DFT results

Task: estimate the r2SCAN + SOC result for tetragonal BiSrCs in No. 129.
Answer: energy separation of the spin-split valence bands 0.00 meV, α (VB spin splitting) 0.00 eV Å, magnitude of the conduction-band spin splitting 0.00 meV and spin-splitting parameter α of the conduction band 0.00 eV Å

Task: estimate the r2SCAN + SOC result for orthorhombic PdNaCsSb2 in No. 63.
Answer: energy separation of the spin-split valence bands 0.00 meV, α (VB spin splitting) 0.00 eV Å, magnitude of the conduction-band spin splitting 0.00 meV and spin-splitting parameter α of the conduction band 0.00 eV Å

Task: estimate the r2SCAN + SOC result for monoclinic CdCa3Br6Cl2 in No. 12.
Answer: energy separation of the spin-split valence bands 0.00 meV, α (VB spin splitting) 0.00 eV Å, magnitude of the conduction-band spin splitting 0.00 meV and spin-splitting parameter α of the conduction band 0.00 eV Å

Q: What does r2SCAN + SOC give for tetragonal SnInCsBr4 in No. 107?
A: The energy separation of the spin-split valence bands is 11 meV, the magnitude of the conduction-band spin splitting is 17 meV and the spin-splitting parameter α of the conduction band is 0.69 eV Å.

Task: estimate the r2SCAN + SOC result for triclinic C6H10FNO4 in No. 2.
Answer: energy separation of the spin-split valence bands 0.00 meV, α (VB spin splitting) 0.00 eV Å, magnitude of the conduction-band spin splitting 0.00 meV and spin-splitting parameter α of the conduction band 0.00 eV Å

Task: estimate the r2SCAN + SOC result for orthorhombic K2GeO3 in No. 36.
Answer: energy separation of the spin-split valence bands 0.00 meV and magnitude of the conduction-band spin splitting 0.00 meV

Q: What does r2SCAN + SOC give for monoclinic BaHfAs2O8 in No. 12?
A: The energy separation of the spin-split valence bands is 0.00 meV, the α (VB spin splitting) is 0.00 eV Å, the magnitude of the conduction-band spin splitting is 0.00 meV and the spin-splitting parameter α of the conduction band is 0.00 eV Å.

Q: What does r2SCAN + SOC give for monoclinic C13H10FNO4S in No. 7?
A: The energy separation of the spin-split valence bands is 0.00 meV and the magnitude of the conduction-band spin splitting is 0.00 meV.

Q: What does r2SCAN + SOC give for triclinic Rb3AgP2O8 in No. 2?
A: The energy separation of the spin-split valence bands is 0.00 meV, the α (VB spin splitting) is 0.00 eV Å, the magnitude of the conduction-band spin splitting is 0.00 meV and the spin-splitting parameter α of the conduction band is 0.00 eV Å.

Task: estimate the r2SCAN + SOC result for monoclinic InPbBr3 in No. 11.
Answer: energy separation of the spin-split valence bands 0.00 meV, α (VB spin splitting) 0.00 eV Å, magnitude of the conduction-band spin splitting 0.00 meV and spin-splitting parameter α of the conduction band 0.00 eV Å

Task: estimate the r2SCAN + SOC result for triclinic MgNa3HP2O8 in No. 2.
Answer: energy separation of the spin-split valence bands 0.00 meV, α (VB spin splitting) 0.00 eV Å, magnitude of the conduction-band spin splitting 0.00 meV and spin-splitting parameter α of the conduction band 0.00 eV Å

Q: What does r2SCAN + SOC give for orthorhombic ScAuSrSe3 in No. 63?
A: The energy separation of the spin-split valence bands is 0.00 meV, the α (VB spin splitting) is 0.00 eV Å, the magnitude of the conduction-band spin splitting is 0.00 meV and the spin-splitting parameter α of the conduction band is 0.00 eV Å.

Task: estimate the r2SCAN + SOC result for PNH2F2 in P21/c.
Answer: energy separation of the spin-split valence bands 0.00 meV, α (VB spin splitting) 0.00 eV Å, magnitude of the conduction-band spin splitting 0.00 meV and spin-splitting parameter α of the conduction band 0.00 eV Å

Q: What does r2SCAN + SOC give for monoclinic LiNaRbBr3 in No. 12?
A: The energy separation of the spin-split valence bands is 0.00 meV, the α (VB spin splitting) is 0.00 eV Å, the magnitude of the conduction-band spin splitting is 0.00 meV and the spin-splitting parameter α of the conduction band is 0.00 eV Å.

Q: What does r2SCAN + SOC give for hexagonal Sc2CuAgO4 in No. 187?
A: The energy separation of the spin-split valence bands is 4 meV and the magnitude of the conduction-band spin splitting is 0.00 meV.

Q: What does r2SCAN + SOC give for triclinic C6H8Br2HgN2 in No. 2?
A: The energy separation of the spin-split valence bands is 0.00 meV, the α (VB spin splitting) is 0.00 eV Å, the magnitude of the conduction-band spin splitting is 0.00 meV and the spin-splitting parameter α of the conduction band is 0.00 eV Å.

Q: What does r2SCAN + SOC give for orthorhombic CuLu2KS4 in No. 63?
A: The energy separation of the spin-split valence bands is 0.00 meV, the α (VB spin splitting) is 0.00 eV Å, the magnitude of the conduction-band spin splitting is 0.00 meV and the spin-splitting parameter α of the conduction band is 0.00 eV Å.

Q: What does r2SCAN + SOC give for monoclinic CuCaRbCl4 in No. 11?
A: The energy separation of the spin-split valence bands is 0.00 meV, the α (VB spin splitting) is 0.00 eV Å, the magnitude of the conduction-band spin splitting is 0.00 meV and the spin-splitting parameter α of the conduction band is 0.00 eV Å.

Q: What does r2SCAN + SOC give for triclinic BiYCaSrO6 in No. 2?
A: The energy separation of the spin-split valence bands is 0.00 meV, the α (VB spin splitting) is 0.00 eV Å, the magnitude of the conduction-band spin splitting is 0.00 meV and the spin-splitting parameter α of the conduction band is 0.00 eV Å.

Q: What does r2SCAN + SOC give for monoclinic IrTlP2S7 in No. 5?
A: The energy separation of the spin-split valence bands is 250 meV, the magnitude of the conduction-band spin splitting is 74 meV and the spin-splitting parameter α of the conduction band is 0.58 eV Å.

Q: What does r2SCAN + SOC give for triclinic C16H24N6O10 in No. 2?
A: The energy separation of the spin-split valence bands is 0.00 meV, the α (VB spin splitting) is 0.00 eV Å, the magnitude of the conduction-band spin splitting is 0.00 meV and the spin-splitting parameter α of the conduction band is 0.00 eV Å.

Q: What does r2SCAN + SOC give for tetragonal CaTlRbF4 in No. 107?
A: The energy separation of the spin-split valence bands is 5 meV, the magnitude of the conduction-band spin splitting is 9 meV and the spin-splitting parameter α of the conduction band is 0.28 eV Å.

Q: What does r2SCAN + SOC give for rhombohedral SnCdK2Br6 in No. 146?
A: The energy separation of the spin-split valence bands is 0.00 meV and the magnitude of the conduction-band spin splitting is 0.00 meV.

Q: What does r2SCAN + SOC give for rhombohedral AlCoBi2O6 in No. 146?
A: The energy separation of the spin-split valence bands is 21 meV, the magnitude of the conduction-band spin splitting is 3 meV and the spin-splitting parameter α of the conduction band is 0.16 eV Å.

Q: What does r2SCAN + SOC give for CaF2 in P42/mnm?
A: The energy separation of the spin-split valence bands is 0.00 meV, the α (VB spin splitting) is 0.00 eV Å, the magnitude of the conduction-band spin splitting is 0.00 meV and the spin-splitting parameter α of the conduction band is 0.00 eV Å.

Q: What does r2SCAN + SOC give for tetragonal Ca2Rb3Br7 in No. 139?
A: The energy separation of the spin-split valence bands is 0.00 meV, the α (VB spin splitting) is 0.00 eV Å, the magnitude of the conduction-band spin splitting is 0.00 meV and the spin-splitting parameter α of the conduction band is 0.00 eV Å.

Q: What does r2SCAN + SOC give for monoclinic K2ZnZr2F12·6H2O in No. 14?
A: The energy separation of the spin-split valence bands is 0.00 meV, the α (VB spin splitting) is 0.00 eV Å, the magnitude of the conduction-band spin splitting is 0.00 meV and the spin-splitting parameter α of the conduction band is 0.00 eV Å.

Q: What does r2SCAN + SOC give for orthorhombic ZrInAgS4 in No. 74?
A: The energy separation of the spin-split valence bands is 0.00 meV, the α (VB spin splitting) is 0.00 eV Å, the magnitude of the conduction-band spin splitting is 0.00 meV and the spin-splitting parameter α of the conduction band is 0.00 eV Å.

Task: estimate the r2SCAN + SOC result for monoclinic Hg2As3Br in No. 15.
Answer: energy separation of the spin-split valence bands 0.00 meV, α (VB spin splitting) 0.00 eV Å, magnitude of the conduction-band spin splitting 0.00 meV and spin-splitting parameter α of the conduction band 0.00 eV Å

Task: estimate the r2SCAN + SOC result for K3LuGe2O7 in P63/mmc.
Answer: energy separation of the spin-split valence bands 0.00 meV, α (VB spin splitting) 0.00 eV Å, magnitude of the conduction-band spin splitting 0.00 meV and spin-splitting parameter α of the conduction band 0.00 eV Å

Task: estimate the r2SCAN + SOC result for tetragonal YSeF in No. 129.
Answer: energy separation of the spin-split valence bands 0.00 meV, α (VB spin splitting) 0.00 eV Å, magnitude of the conduction-band spin splitting 0.00 meV and spin-splitting parameter α of the conduction band 0.00 eV Å

Task: estimate the r2SCAN + SOC result for C9H9Br2CuN2 in C2/m.
Answer: energy separation of the spin-split valence bands 0.00 meV, α (VB spin splitting) 0.00 eV Å, magnitude of the conduction-band spin splitting 0.00 meV and spin-splitting parameter α of the conduction band 0.00 eV Å